Computed values

Within HSE06 hybrid DFT, orthorhombic TaSr2NO3 (space group Immm, orthorhombic) (at 8 GPa) is found to have a computed band gap of 1.70 eV.
Within r2SCANh, trigonal Al2MgGeO6 (space group P-3m1, trigonal) (-0.8% biaxial strain in the (0001) plane) is found to have a computed band gap of 1.71 eV.